First-principles data

Compound, System, Functional, Remark, Result
amorphous HfO₂ surface bearing 6.7 OH groups per nm², "reaction O-H* + Hf(NMe2)4 → O-Hf(NMe2)3* + HNMe2 (Hf(NMe2)4 = tetrakis(dimethylamido)hafnium) at a full inhibitor layer of iodoethane (bound by EtI → C2H5* + I*; 1.7 per nm²), 1.19 nm² cell, gas at 10 Pa", transition-state theory on ωB97M-V//r2SCAN+rVV10, not checked against measurements; crowded by its periodic images; one patch of a glass that a learned potential made; other bonds change too; with estimated vibrations, "log10 of the net rate per site in s⁻¹ at 150 °C, for this reaction in the absence of competing ones 4.1; log10 of the net rate per site in s⁻¹ at 250 °C, for this reaction in the absence of competing ones 4.1; log10 of the net rate per site in s⁻¹ at 350 °C, for this reaction in the absence of competing ones 4.0"
InNZr₂ MAX phase, r2SCAN structure, r2SCAN + Boltzmann transport with a constant mean free path, this method missed its lab check, "normal Hall coefficient at 295 K (low field along a, negative for n-type conduction) -2.55 ×10⁻¹⁰ m³/C; 295 K low-field ordinary Hall coefficient (B along c, electrons negative, holes positive) -4.98 ×10⁻¹⁰ m³/C; direction-averaged ordinary low-field Hall coefficient R_H at 295 K (negative for electrons) -3.36 ×10⁻¹⁰ m³/C"
H₃PO₄-promoted aqueous-phase hydrolysis of the Si-O linkage in the Si(OSiH₃)₂Cl-OSiH₃ cluster representing SiO₂, "3 further explicit waters, etchant at 1 mol/L, associative path", B3LYP-D4/C-PCM, this method missed its lab check, rise in G at 25 °C evaluated between the same two points as the ωB97M-V barrier 89.7 kJ/mol
gas-phase dissociative ionization e⁻ + SiH3CH2SiH2Me → SiH3CH2SiH2 + CH3⁺ + 2 e⁻, "parent molecule: 1,3-disilabutane", r2SCAN-D4//ωB97X-D3(BJ), not checked against measurements, thermodynamic energy threshold E_thr at 0 K 13.63 eV
COH* dissociation into OH* and C* on Ru(101̄5), -, harmonic transition-state theory on RPBE//rev-vdW-DF2, -, "log10(k_1/s⁻¹), forward step, T = 200 °C 7.1; log10(k_1/s⁻¹), forward step, T = 300 °C 8.0; log10(k_1/s⁻¹), forward step, T = 400 °C 8.7; log10 k_b (s⁻¹ per site, unit coverages) at 300 °C -0.1"
"H loss from cyclo[CCH₂CH₂CHCHCH₂CH₂CH]* to the surface, giving cyclo[CCH₂CH₂CCHCH₂CH₂CH]* + H*, on Ir(211)", -, r2SCAN+rVV10//rev-vdW-DF2, the same calculation in rev-vdW-DF2 missed its lab check, reaction barrier measured from the adsorbed reactant 0.33 eV
surface reaction BH₂N(C(CH₃)(NCH(CH₃)₂))(CH(CH₃)₂)(ads) → iPr-amd(ads) + BH₂(ads) on Co(0001), "iPr-amd: N,N'-diisopropylacetamidinate", r2SCAN+rVV10//rev-vdW-DF2, the same calculation in rev-vdW-DF2 missed its lab check, reaction barrier measured from the adsorbed reactant 1.08 eV; transition-state energy relative to the gas-phase reactant -1.58 eV
gas-phase dissociation P(SiH3)2⁺ (rearranged) → P(SiH3)⁺ (rearranged) + SiH3, -, ωB97M-V//ωB97X-D3(BJ), not checked against measurements, dissociation energy at 0 K 3.52 eV
"disordered RuO2 layer on Ru(0001), with 3.8 OH per nm² (a model of ruthenium's native oxide)", "reaction [C2H3O2]* + MoCl5 → Cl* + [C2H3O2]MoCl4* at a full inhibitor layer of acetic acid (bound by AcOH + OH* → C2H3O2* + H2O; 3.8 per nm²), less one molecule per cell,, 1.57 nm² cell, gas at 10 Pa", transition-state theory on rev-vdW-DF2//r2SCAN+rVV10, not checked against measurements; its electronic state is in doubt; one patch of a glass that a learned potential made; the reference layer relaxed to a lower form; with estimated vibrations, "log10 of the forward turnover frequency in s⁻¹ at 400 °C, neglecting the reverse reaction 4.1"
"H2O adsorbed on zinc-blende ZnS(110), with one H2S for each top Zn, a third of them split into SH and H", "coverage 0.82 per nm², intact", r2SCAN+rVV10, "the surface is metastable, as it has a lower form", "shortest S-H···O hydrogen bond length, from surface H to acceptor O 1.96 Å; largest O-H bond length change upon adsorption 0.014 Å"
(001) surface of CuCl₂, "top Cu atom (originally bonded to 4 Cl) carrying 1 py (py = pyridine), 1.67 nm² cell", r2SCAN+rVV10, a lower magnetic state may exist; a state may be metastable, "Bader charge of the Cu atom 1.03 e; total Bader charge on the ligands 0.20 e; outward atomic displacement of Cu 1.51 Å; d_min(Cu–surface) 2.28 Å; CN of Cu to the surface (remaining bonds, excluding ligands) 4"
gaseous GeMe3(StBu), name: (tert-butanethiolato)trimethylgermane, ωB97M-V//ωB97X-D3(BJ), not checked against measurements, vertical ionization energy 8.26 eV; adiabatic ionization energy 7.98 eV